Calculated properties

crystal  space group  system  functional  result
cotunnite HfO2  Pnma  -  r²SCAN  median energy of the optical transitions 9.483 eV
Al3InP4S12Se4  P1  -  Hartree-Fock  median energy of the optical transitions 14.04 eV
Cd5ZnSSe5  P3m1, no. 156  -  r²SCAN  median energy of the optical transitions 5.360 eV
strontium lutetium indium telluride (Sr2LuInTe4)  P2/m, no. 10  -  r²SCAN  median energy of the optical transitions 4.241 eV
C5H3BrN2O2  P1, no. 1  at 4 GPa  r²SCAN+D3(BJ)  median energy of the optical transitions 6.234 eV
GeSe2 (germanium(IV) selenide)  P4_12_12, no. 92  -  TASK  median energy of the optical transitions 5.612 eV
Al6NP4As  P3m1, no. 156  at 6 GPa  PBEsol  median energy of the optical transitions 4.871 eV
MgGa2Te4  I422  at 2 GPa  r²SCAN  median energy of the optical transitions 3.293 eV
MgTe  P42/mnm  +0.5% uniaxial strain along [100]  PBEsol  median energy of the optical transitions 4.907 eV; energy relative to the unstrained cell 0.029 meV/atom; uniaxial stress, positive in tension 0.059 GPa
SrZrTeO6  P312, no. 149  at 9 GPa  TPSS  median energy of the optical transitions 9.233 eV
barium nickel chloride (BaNiCl6)  R-3m, no. 166  -  r²SCAN  median energy of the optical transitions 1.695 eV
POCl3  Pmn2_1, no. 31  at 4.5 GPa  OFR2  median energy of the optical transitions 10.10 eV
RaPtCl6  R-3m  +1.5% biaxial strain in the (0001) plane  SG4  median energy of the optical transitions 6.015 eV; energy relative to the unstrained cell 0.390 meV/atom; mean in-plane stress, positive in tension 0.254 GPa
BTe  Fmm2, no. 42  -  r²SCAN+rVV10  median energy of the optical transitions 5.060 eV
KBa2O6Br  R-3, no. 148  fixed KBa2O6I cell  PBEsol  median energy of the optical transitions 8.175 eV
Cd3S2Se  P6_3mc, no. 186  at 2 GPa  TM  median energy of the optical transitions 5.517 eV